Computed values

Sn₄Ge₄SeTe₇ (Cm, #8) was studied in PET-MAD-S 1.6 (machine-learned potential), where its min. optical phonon freq. at Γ (imag. as negative) equals 36.60 1/cm.